Simulation summary

ordered InSe0.5S0.5 (R3m, No. 160) by rev-vdW-DF2 → directional harmonic mean hole mass ⟨1/m_h*⟩⁻¹ 0.136 m_e, isotropic shear modulus μ (Hill approximation) 14.69 GPa, Young's modulus E in the Hill approximation 37.34 GPa, elastic stiffness c11 66.95 GPa, elastic stiffness c12 21.84 GPa
Ta2AlC MAX phase, at 15 gigapascals by CHGNet 0.3.0 (machine-learned potential) → volume per atom 13.5 Å^3/atom
CeY3Rh4P4 (C2, No. 5), biaxially strained by -1% in the (001) plane by r2SCAN → lattice parameter a 5.537 Å, lattice parameter b 14.16 Å, c-axis lattice parameter 5.658 Å, theoretical density 7.056 g cm⁻³, nearest-neighbor distance averaged over all atoms 2.538 Å, shortest Rh nearest-neighbour distance 2.306 Å
CoPtAg2Al4 (P4mm, No. 99) by r2SCAN → elastic stiffness c13 119.5 GPa, elastic stiffness c33 148.5 GPa, elastic stiffness c44 66.51 GPa, max. atomic spin moment m_s 0.982 Bohr magnetons, orbital magnetic moment μ_L of the most magnetic species 0.025 Bohr magnetons, Voigt-Reuss-Hill Poisson ratio ν_VRH 0.337
Ti2S3 (R-3, No. 148), uniaxially strained by -1.5% along [11-20] by PBEsol → volume per atom 16.7 Å^3/atom
YNiIn5 (P4/mmm) by PBEsol → near-Fermi-level density of states (DOS, window half-width ≈ 0.2 eV) 0.453 states/eV per atom
Sr2SiS4 (P21/m, No. 11) by GLLB-SC → directional harmonic mean hole mass ⟨1/m_h*⟩⁻¹ 0.895 m_e
MnIrCoAl (P4/nmm, No. 129), under uniaxial strain of +2.4% in the [001] direction, other dimensions fixed by PBEsol → magnetic moment per atom 1.05 Bohr magnetons per atom